Calculated properties

crystal, space group, system, method, energy of formation ΔEf at the BEEF-vdW level [eV per atom], formation energy uncertainty from the BEEF-vdW ensemble [eV per atom], uncertainty in the energy above the competing-phase mixture [meV per atom], ensemble fraction with E < E(competing-phase mixture) [%]
SrCo12B6, R-3m, compare: mixture, BEEF-vdW, -0.219, 0.052, 23, 54
Ti₂Mo₂In, "I4/mmm, no. 139", compare: mixture, BEEF-vdW, -0.124, 0.043, 9, 0.00